Simulation summary

transition-state theory on rev-vdW-DF2//r2SCAN+rVV10 gives 2,2,6,6-tetramethyl-3,5-heptanedione (enol) adsorbed on OH-terminated amorphous SiO2 (4.1 OH nm⁻²) (supercell area 1.45 nm², p_gas = 10 Pa) (remark: not checked against measurements; one patch of a glass that a learned potential made; the slab has a lower form) a log10 of the equilibrium site occupancy (fraction of sites) by the intact molecule at 250 °C, neglecting reactions of -4.3.